First-principles data

According to r2SCAN, a neutral vanadium monovacancy (v_V) in VN in P6̄m2 (V chemical potential set to that of the pure element) (remark: not checked against measurements) has a defect formation enthalpy ΔH_f of 4.61 eV.

According to PBEsol on rescaled r²SCAN geometries, a neutral Ti monovacancy (V_Ti) in TiB₂ in P6/mmm (Ti chemical potential set to that of the pure element) (remark: not checked against measurements) has a defect formation enthalpy ΔH_f of 5.62 eV.

At the r²SCAN on rescaled RPBE geometries level, a neutral Co vacancy in Co in P63/mmc (ferromagnetic) (remark: not checked against measurements; this functional tends to overestimate metals' moments) shows a defect formation enthalpy ΔH_f of 1.81 eV. Measurements on Co (fcc, Fm-3m) find a vacancy formation energy of 1.25 eV (polycrystal, 833 to 1333 K, inferred from quenched-in internal friction, attribution to single vacancies uncertain, quenching).

According to PBEsol on rescaled r²SCAN geometries, a neutral Al monovacancy (V_Al) in AuAl₂ in Fm3̄m (Al chemical potential set to that of the pure element) (remark: not checked against measurements) has a defect formation enthalpy ΔH_f of 1.94 eV.

At the PBEsol on rescaled r²SCAN geometries level, a neutral Al vacancy in Ru2Al3 in I4/mmm (the lowest of the inequivalent Al sites, removed Al referred to the pure element) (remark: not checked against measurements) shows a defect formation enthalpy ΔH_f of 3.15 eV.

At the RPBE on rescaled r²SCAN geometries level, a neutral Si vacancy in ZrSi2 in Cmcm (the lowest of the inequivalent Si sites, removed Si referred to the pure element) (remark: not checked against measurements) shows a defect formation enthalpy ΔH_f of 0.91 eV.

At the r²SCAN+rVV10 on rescaled r²SCAN geometries level, a neutral B monovacancy (V_B) in ZrB₂ in P6/mmm (B chemical potential set to that of the pure element) (remark: not checked against measurements) shows a defect formation enthalpy ΔH_f of 3.28 eV.

According to RPBE on rescaled r²SCAN geometries, a neutral Al vacancy in CuAl2 in I4/mcm (removed Al referred to the pure element) (remark: not checked against measurements) has a defect formation enthalpy ΔH_f of 1.31 eV.

According to PBEsol on rescaled r²SCAN geometries, a neutral Al monovacancy (V_Al) in Ti₂AlC in P6₃/mmc (Al chemical potential set to that of the pure element) (remark: not checked against measurements) has a defect formation enthalpy ΔH_f of 3.02 eV.

At the RPBE on rescaled r²SCAN geometries level, a neutral Nb monovacancy (V_Nb) in NbN in P6̄m2 (Nb chemical potential set to that of the pure element) (remark: not checked against measurements) shows a defect formation enthalpy ΔH_f of 3.07 eV.

According to r2SCAN, a neutral Ni monovacancy (V_Ni) in Ni₃Al in Pm3̄m (Ni chemical potential set to that of the pure element) (remark: not checked against measurements; run without spin, though r2SCAN would give the crystal moments) has a defect formation enthalpy ΔH_f of 1.69 eV.

At the r²SCAN+rVV10 on rescaled r²SCAN geometries level, a neutral Ta vacancy in Ta2C in P-3m1 (removed Ta referred to the pure element) (remark: not checked against measurements) shows a defect formation enthalpy ΔH_f of 5.58 eV.

According to r²SCAN+rVV10 on rescaled r²SCAN geometries, a neutral Rh vacancy in RhSi in Pnma (removed Rh referred to the pure element) (remark: not checked against measurements) has a defect formation enthalpy ΔH_f of 3.01 eV.

At the PBEsol on rescaled r²SCAN geometries level, a neutral Ti monovacancy (V_Ti) in TiAl in P4/mmm (Ti chemical potential set to that of the pure element) (remark: not checked against measurements; run without spin, though r2SCAN would give the crystal moments) shows a defect formation enthalpy ΔH_f of 1.97 eV.

According to PBEsol on rescaled r²SCAN geometries, the neutral vacancy (V_Hf) in Hf in P6₃/mmc (remark: not checked against measurements) has a defect formation enthalpy ΔH_f of 2.36 eV. In experiments on Hf (α (hcp), P63/mmc), the vacancy formation energy is 2.45 eV.